Calculated properties

Crystal, Space group, Case, Method, Remark, Electron affinity [eV]
Sb2SeTe2, -, "neutral missing Te atom (VTe) in a sheet, cell size N_atoms = 35", DFT-PBEsol, doubtful, 4.25
RbSbF6(11-20) slab, "R-3, #148", film thickness 15.5 Å, DFT (LDA), -, 5.02